Formula	Symmetry	Theory	Remark	Formation energy referenced to the Cm phases of NbPtS2Se2 and NbPtS2Te2 [meV per atom]
NbPtS2TeSe	P1	HSE06+D3(BJ)	doubtful: it includes the strain energy of another functional's geometry	4.519